wurtsalt ZnZrN2 (space group P3m1) (+1.5% biaxial strain in the (0001) plane) was studied in r2SCAN, where its volume per atom equals 13 Å3/atom. Within PET-MAD-S 1.6 (machine-learned potential), monoclinic MgHgTeSe (space group Cm, no. 8) is found to have a volume per atom of 31 Å3/atom. Within SG4, orthorhombic Hg₂ZnSeTe₂ (space group Imm2, no. 44) is found to have a volume per atom of 30 Å3/atom. trigonal AlSiCN (space group P3m1, no. 156) (at 2 gigapascals) was studied in r2SCAN, where its volume per atom equals 10 Å3/atom. Within PBEsol, rhombohedral Ga₂GeS (space group R-3m, no. 166) is found to have a volume per atom of 18 Å3/atom. tetragonal CaAg₂S₄ (space group I4₁/a, no. 88) was studied in WC, where its volume per atom equals 21 Å3/atom. Within r2SCAN, MgGe2S2Se (space group Immm) is found to have a volume per atom of 20 Å3/atom. Ag9Au (space group P4/mmm) was studied in GFN1-xTB (tight binding), where its volume per atom equals 19 Å3/atom. tetragonal Mg₂CdZnO₄ (space group P4mm, no. 99) ((001) in-plane biaxial strain of -4.5%) was studied in BLYP, where its volume per atom equals 12 Å3/atom. Within r2SCAN, CdZn3Te4 (space group P-43m) is found to have a volume per atom of 30 Å3/atom. Si2SSe3 (space group Cm) was studied in r2SCAN+D3(BJ), where its volume per atom equals 27 Å3/atom. trigonal BaSrAl₂Ga₂O₈ (space group P-3, no. 147) was studied in r2SCAN+D4, where its volume per atom equals 14 Å3/atom. hexagonal ordered W₀.₅Mo₀.₅S₂ (space group P-6m2, no. 187) ((0001) in-plane biaxial strain of +3%) was studied in vdW-DF3-opt2, where its volume per atom equals 19 Å3/atom. tetragonal LiCd₂GaTe₄ (space group I-42m, no. 121) (at 1.5 gigapascals) was studied in PBEsol, where its volume per atom equals 30 Å3/atom. CdPb3S3Se (space group Pmmm) was studied in HSE06, where its volume per atom equals 26 Å3/atom. rhombohedral SnHg₂ZnTe₄ (space group R3m, no. 160) was studied in PBE0, where its volume per atom equals 36 Å3/atom.